First-principles data

According to ωB97M-V//r2SCAN+rVV10, the reaction N2H4(g) + C2H5* → N2H3* + C2H6(g) (exchange with a surface group; the molecule's H atom bonds to the surface group's C atom, and the rest of the molecule stays on the surface) at a surface Ga atom on GaN(0001) with H background coverage around the reaction site (H on three top atoms in four, a neighbouring Ga bears H, 1.05 nm² cell) (remark: not checked against measurements) has an adsorption energy before reaction (negative if bound) of -1.94 eV, a reaction energy (from the separated reactants to the separated products) of -0.43 eV, a reaction energy (from the separated reactants to the adsorbed products, before desorption) of -0.66 eV and a desorption energy of the gaseous product of 0.22 eV.

According to ωB97M-V//r2SCAN+rVV10, the etch step *InBr + Br2(g) → *InBr-Br + Br (on 1 P), where Br is shared with In (Br2 splitting its Br-Br bond; once the site has reacted with 1 Br2) on pristine InP(110) surface (1.47 nm² cell) (remark: not checked against measurements) has an adsorption energy before reaction (negative if bound) of -0.66 eV and a reaction energy (from the separated reactants to the product) of -1.85 eV.

According to HSE06-D3(BJ)//r2SCAN+rVV10 with a ωB97M-V cluster correction, the etch step (*O)2SiF2 + HF(g) → (*O)SiF3 + *OH (HF breaking the Si-O back bond, with a neighbouring group of the surface as the proton's relay; once the site has reacted with 1 HF) on α-cristobalite SiO<sub>2</sub>(101) at 4.9 NH<sub>2</sub>/nm² (1.63 nm² cell) (remark: not checked against measurements; the surface is metastable, as it has a lower form) has an adsorption energy before reaction (negative if bound) of -0.55 eV and a reaction energy (from the separated reactants to the product) of -0.43 eV.

At the RPBE//r2SCAN+rVV10 level, the etch step H2O2(g) → H2O (near the surface, with no covalent bond to it) + O (on the site's neighbour Si and a further Si), with the surface's Si-Si parted (the first reaction of H2O2 near the C-Si back bond of (*Si)2(*SiH)CH; C in place of the reacting Si atom) on H-Si(100) surface (2×1, 1 H on each dimer atom) (1.18 nm² cell) (remark: not checked against measurements) shows an adsorption energy before reaction (negative if bound) of 0.08 eV and a reaction energy (from the separated reactants to the product) of -4.60 eV.

At the RPBE//r2SCAN+rVV10 level, the reaction B(C2H5)3(g) → B(C2H5)2* + C2H5* (dissociative adsorption; B(C2H5)2 goes to the Al adatom and C2H5 to the Al rest atom) at an adatom and the nearest rest atom (bare Al and bare Al) on clean AlN(0001) slab with Al adatoms in 2×2 periodicity (1.00 nm² cell) (remark: not checked against measurements) shows an adsorption energy before reaction (negative if bound) of 0.27 eV and a reaction energy (from the separated reactants to the product) of 0.50 eV.

According to r2SCAN+rVV10, the etch step F2(g) → F (on a further Ge and a further Ge) + F (on the site's neighbour Ge), with the surface's Ge-Ge parted (the first reaction of F2 near the Ge-Ge back bond of (*Ge)2(*GeF)GeF) on Ge(100)-(2×1), with one F on each dimer atom (1.28 nm² cell) (remark: not checked against measurements) has an adsorption energy before reaction (negative if bound) of -0.27 eV and a reaction energy (from the separated reactants to the product) of -4.77 eV.

According to RPBE//r2SCAN+rVV10, the reaction NH2N(CH3)2(g) → NH2* + N(CH3)2* (dissociative adsorption; NH2 goes to the As atom and N(CH3)2 to the Ga atom) at two bonded surface atoms (bare Ga and bare As) on clean GaAs(110) (1.35 nm² cell) (remark: not checked against measurements) has an adsorption energy before reaction (negative if bound) of -0.52 eV and a reaction energy (from the separated reactants to the product) of -0.06 eV.

At the ωB97M-V//r2SCAN+rVV10 with a CCSD(T) cluster correction level, the ligand transfer F* + GeCl4 → Cl* + GeFCl3, which hands Cl to a top Si atom (originally bonded to 3 N and 1 F) on β-Si<sub>3</sub>N<sub>4</sub>(0001) facet functionalized with F at 6.0/nm² and NH at 6.0/nm² (1.50 nm² cell) (remark: not checked against measurements) shows an adsorption energy before reaction (negative if bound) of -0.42 eV, a reaction energy (from the separated reactants to the separated products) of 0.74 eV, a reaction energy (from the separated reactants to the adsorbed products, before desorption) of 0.23 eV and a desorption energy of the gaseous product of 0.51 eV.